First-principles data

Formula  Symmetry  Case  Theory  Result
Sc$_{6}$Se$_{5}$Si (010) surface  C2/m  5.7-Å-thick slab  PBEsol  calculated band-gap energy 0.00 eV
CN$_{4}$Sc$_{5}$  I4/m  point defect $\mathrm{V_{N}}^{0}$, calculated in a cell of 30 atoms  r2SCAN  average outward relaxation of the first-neighbor shell around the defect 0.179 angstrom; maximum change in position of a host atom 0.199 angstrom